At the DD-RSH-CAM level, Hf_Ge in cristobalite-like germanium diselenide (I-42d, #122) shows a d_NN(Hf–Se) at q = +2 of 2.56 Å, a Hf displacement from the ideal lattice site, charge state +2 of 1.86 Å, a d_NN(Hf–Se) at q = 0 of 2.52 Å, a Hf displacement from the ideal lattice site, charge state 0 of 0.01 Å, a d_NN(Hf–Se) at q = -2 of 2.56 Å and a Hf displacement from the ideal lattice site, charge state -2 of 0.39 Å.
At the RPBE-D3//r2SCAN+rVV10 level, adsorbed Si₂H₆ on a hydroxylated rutile SnO₂(110) slab with 4.7 terminal OH and 4.7 bridging OH per square nanometre (coverage 0.78 per nm², reacted: split into 2 × SiH3 (on O), 1 Si-Si bond opened) (remark: not checked against measurements; electrons probably enter the slab's conduction band, so it's sensitive to the cell and method; depends on the slab's thickness; other products may be lower) shows a reactive adsorption energy from the gas (negative if exothermic) of -1.42 eV.